Calculated properties

Task: estimate the r2SCAN-D4//ωB97X-D3(BJ) result for the gas-phase ion-pair formation e⁻ + YCl2(NMe2) → YCl2⁻ + NMe2⁺ (rearranged) + e⁻ (remark: not checked against measurements).
Answer: thermochemical threshold energy at 0 K 8.41 eV

Q: What does DFT-r2SCAN give for Ar at the Cu(111)/Ta2N(0001) coincidence interface (trigonal Ta2N, Ta-terminated) (one solute per 0.72 nm² of interface, lattice-matched at 13:9 surface cells with a 13.9° twist, mismatch strain of -1.2% and -1.2% taken up by Ta2N) (remark: this method missed its lab check; an idealized interface, with no sites tried inside the Ta2N; the conductor would break within itself first)?
A: The Rice-Wang change in the work of separation per solute atom (negative if embrittling) (solute on the Cu fracture surface) is -5.69 eV and the change in the work of separation per area (solute on the Cu fracture surface) is -1.27 J/m².

Q: What does HSE06-D3(BJ)//r2SCAN+rVV10 with a ωB97M-V cluster correction give for the reaction O-BH2* + H2O → O-BH(OH)* + H2 (co-reactant's ligand exchange; following O-H* + BH3 → O-BH2* + H2; the grafted B is bonded to one O of the surface) on SiO2(101) (α-cristobalite, 4.9 single silanols/nm²) (computational cell spanning 1.63 nm^2) (remark: r2SCAN+rVV10 missed its lab check on barriers)?
A: The activation barrier (from the adsorbed state) is 1.02 eV, the transition-state energy (relative to the separated reactants) is 0.14 eV and the reverse barrier (from the adsorbed products) is 1.54 eV.

Q: What does RPBE ΔSCF on r2SCAN+rVV10 geometries give for a Cl atom (in Cl4W; bonded to W) of the adsorbed product of the step WCl5 → WCl4* + Cl* on bare (0001)-oriented cobalt surface (at a coverage of 1.19/nm²) (remark: its lab check passed, but had no case like this; the program warned about the relaxation's electronic state; the product may have lower forms)?
A: The core-level Cl 2p3/2 binding energy (from the Fermi level, calibrated to one measured line) is 198.26 eV.

Task: estimate the DD-RSH-CAM result for the point defect P_{Se} in ordered ZnSe0.25S0.75 (P-43m) (alloy with ordered site occupancies) (remark: this method missed its lab check on levels).
Answer: zero phonon line (electron capture at charge 0) 2.59 eV, relaxation energy (electron capture at charge 0) 0.52 eV, mean phonon energy (electron capture at charge 0) 28 meV, lower bound on the Huang Rhys factor (electron capture at charge 0) 18.5, classical barrier to nonradiative capture (electron capture at charge 0) 2.04 eV and emission peak if radiative (electron capture at charge 0) 2.07 eV

Q: What does r2SCAN+rVV10 give for the removal of one surface atom as Ta(g) on TaN(100) slab (cubic polymorph), initially bare, with O surface coverage of 10.4 atoms per square nanometre (in-plane supercell area: 0.77 nm2) (remark: not checked against measurements; a lower structure may exist; a rebuilt layer, which a real surface needn't reach; an upper bound; r2SCAN+rVV10's magnetism here may be an artefact; the slab may be too thin; the starting surface has a lower form)?
A: The removal energy (at the easiest site found, with any ligands taken from the surface) is 10.37 eV.

Q: What does DFT-r2SCAN give for polar orthorhombic (Pca21) ZrO2 with Ga on 9.38% of the cation sites and V on 9.38% of the cation sites (stress-free, one quasi-random Zr26Ga3V3O64 cell) (remark: the polar phase is strongly distorted)?
A: The mean static permittivity (at fixed strain) is 40.7, the static permittivity along the long axis a (at fixed strain) is 33.3, the static permittivity along b (at fixed strain) is 37.4 and the static permittivity along the polar axis c (at fixed strain) is 51.5.

Q: What does DFT-HSE06 give for the C_{Al}–C_{O} complex in sapphire (aluminum oxide) (charge 0, spin 1/2, about C1 symmetry, nucleus: Al with 5 O at 1.84 to 2.00 Å and 1 C at 2.06 Å, 2.06 Å from the atom with the most spin)?
A: The quadrupole coupling eQVzz/h of ²⁷Al is -2.76 MHz, the field-gradient asymmetry η is 0.62, the net spin on the atom (in its Voronoi cell) is 0.046 electrons, the net s spin on the atom (in its PAW sphere) is 0.007 electrons, the net p spin on the atom (in its PAW sphere) is 0.016 electrons and the net d spin on the atom (in its PAW sphere) is 0.009 electrons.

Q: What does LAK on r2SCAN geometries give for an O atom (bonded to 3 In at 2.14 to 2.28 Å) in a-InGaO (In:Ga = 3:1) (pristine, quenched model 6) (remark: such values missed their lab check; a learned potential made the glass; the sign means little, as η is near 1)?
A: The quadrupole coupling C_Q of ¹⁷O is -3.06 MHz.

Task: estimate the rev-vdW-DF2 result for the HfSi(210) surface reaction SiF4* → SiF3* + F* (Si-terminated slab, cell edges b < c < a) (remark: not checked against measurements).
Answer: reaction energy (each species adsorbed separately) -1.02 eV

Task: estimate the r2SCAN+rVV10 result for the ligand transfer Cl* + Zn(C2H5)2 → C2H5* + ZnCl(C2H5), which hands C2H5 to a top Cu atom (originally bonded to 3 Cl) on (110) facet of CuCl (in-plane supercell area: 1.60 nm2) (remark: not checked against measurements; other bonds change too; the product has a lower form; the whole slab distorted, so it may not be the real surface).
Answer: reaction energy (from the separated reactants to the separated products) 0.72 eV and desorption energy of the gaseous product 1.13 eV

Task: estimate the r2SCAN on r2SCAN+rVV10 geometries result for a C atom (in C8H20N2Si; bonded to 2 H, N and C; one of 4 alike) of reacted SiH2(NEt2)2 (split into C8H20N2Si (on Ir) and 2 × H (on Ir)) on bare Ir(111) (coverage 0.63 per nm²) (remark: other products may be lower; a charge-transfer final state, so the main line may lie higher).
Answer: Bader charge of C (with the core hole, counting its charge) -0.73 e and adsorbate's gain of Bader electrons with the core hole (which overstates the charge transfer) 0.51